Calculated properties

## L21 Pd2HfAl
r2SCAN meta-GGA results
magnetic moment per atom: 0.00 μB/atom

## Ti6WO3 (P63/mmc)
r2SCAN meta-GGA results
magnetic moment per atom: 0.00 μB/atom

## aluminium orthovanadate (AlVO4) (P3121, No. 152)
r²SCAN+U results
magnetic moment per atom: 0.00 μB/atom

## Ni3GeTe2 (P63/mmc, No. 194)
DFT (PBEsol) results
magnetic moment per atom: 0.00 μB/atom

## BaWSe4 (Pnma)
HSE06 hybrid DFT results
magnetic moment per atom: 0.00 μB/atom

## In3AsSe3 (Pm, No. 6)
r²SCAN+rVV10 results
magnetic moment per atom: 0.00 μB/atom

## CuSn2(AsO4)3 (Cc, No. 9)
r2SCAN meta-GGA results
magnetic moment per atom: 0.00 μB/atom

## K3Fe2Co10As36 (P1, No. 1)
r2SCAN meta-GGA results
remark: the magnetic order is undecided
magnetic moment per atom: 0.01 μB/atom